Calculated properties

PBE0-D3(BJ)//ωB97X-D3(BJ) gives gaseous Mo(CH3)Br3 (remark: the singlet is spin-contaminated, so the true gap may be twice this) an energy of the singlet relative to the triplet of 37.7 kJ/mol.